DFT results

At the r²SCAN level, platinum replacing indium in InAl₇N₈ [Cm] (atomically ordered alloy) (remark: this charge state isn't settled) shows a distance from the Pt atom to its nearest neighbour, N (charge +1) of 2.02 Å and a displacement of the Pt atom from the lattice site (charge +1) of 0.06 Å.